Computed values

[r²SCAN on r²SCAN+rVV10 geometries] H-terminated Si(100)-(2×1) (one H per dimer atom), surface Si atom (bonded to 3 Si, and to Al of the adsorbate; level with the adsorbate-free surface's top heavy atom) beside the adsorbed product of the step Si-H* + AlCl3 → Si-AlCl2* + HCl, coverage 0.85 × 10¹⁴ cm⁻² (remark: the product may have lower forms): Bader charge of Si (ground state) = -0.53 e, Bader charge of Si (with the core hole, counting its charge) = -1.62 e
[DD-r²SCAN] β-N4Si3 (space group No. 176), substitutional Cr on the Si site, ground-state configuration in each charge state (remark: not checked against measurements): transition level above valence band (-1/-2) = 4.77 eV, pressure coefficient of the transition level's height above the valence band (-1/-2) = 25 meV/GPa, pressure coefficient of the transition level's depth below the conduction band (-1/-2) = -11 meV/GPa
[BEEF-vdW on rescaled rev-vdW-DF2 geometries] Ta substituting for one Al atom at a depth of 1.1 Å in Al-terminated Al3Ta(110) (remark: the same calculation in rev-vdW-DF2 missed its lab check on pure metals): substitution energy (Ta taken from solid Ta, Al returned to solid Al) = 0.88 eV, segregation energy (from the like site 4.0 Å deep, negative if this site is favored) = -0.05 eV
[DFT-r2SCAN] melt-quenched amorphous InGaZnO4 (quench rate 270 K/ps), O atom (bonded to 2 In and 1 Ga at 1.83 to 2.13 Å), sample 1, generated by quenching, no defect introduced (remark: such values missed their lab check; a learned potential made the glass; the sign means little, as η is near 1): quadrupole coupling C_Q of ¹⁷O = -4.64 MHz, field-gradient asymmetry η = 0.98